hydroxylated monoclinic HfO2(-111), with 2.3 terminal OH, 2.3 bridging OH and 2.3 H2O per nm², surface O atom (bonded to H and Hf, and to Zr of the adsorbate; 0.1 Å below the adsorbate-free surface's top heavy atom; one of 2 alike) beside the adsorbed product of the step O-H* + ZrCp(NMe2)3 → O-Zr(C5H5)(NMe2)2* + HNMe2, coverage 0.76 per nm² / PBEsol ΔSCF on r2SCAN+rVV10 geometries (remark: its lab check passed, but had no case like this; the product may have lower forms) / O 1s core-level binding energy (CLBE, from the surface's pre-adsorption vacuum level, aligned to one measured peak): 535.78 eV / EB(O 1s) − EB(substrate O 1s): 0.90 eV
SiO2(101) (α-cristobalite, single SiOH: 4.9 nm⁻²), surface O atom (bonded to Si, and to Hf of the adsorbate; 0.4 Å below the adsorbate-free surface's top heavy atom) beside the adsorbed product of the step O-Hf(C5H5)(NMe2)2* + N2H4 → O-Hf(C5H5)(NMe2)(NHNH2)* + HNMe2 (earlier: HfCp(NMe2)3 binds at O-H and loses NMe2 as HNMe2), coverage 0.61 per nm² / PBEsol ΔSCF on r2SCAN+rVV10 geometries (remark: its lab check passed, but had no case like this; the product may have lower forms) / O 1s core-level binding energy (CLBE, from the surface's pre-adsorption vacuum level, aligned to one measured peak): 536.53 eV / EB(O 1s) − EB(substrate O 1s): -1.41 eV